ωB97M-V//ωB97X-D3(BJ) run on gas-phase dissociation MoCl3(OEt)⁻ → MoCl3 + OEt⁻ (remark: not checked against measurements) finished: ΔE_diss(0 K) = 4.14 eV